Simulation summary

hafnium zirconium oxide HfZrO<sub>4</sub> (Cmmm, #65)
functional: DFT-PBEsol
relative energy E<sub>rel</sub> (reference: Pc structure): 47.83 meV per atom

VNbO4 (Cmmm)
functional: SCAN
remark: doubtful: it includes the strain energy of another functional's geometry
relative energy E<sub>rel</sub> (reference: Pc structure): 36.78 meV per atom

lutetium tantalum oxide LuTaO<sub>4</sub> (P2/c, #13)
functional: DFT-PBEsol
remark: doubtful: it includes the strain energy of another functional's geometry
relative energy E<sub>rel</sub> (reference: Pc structure): -26.14 meV per atom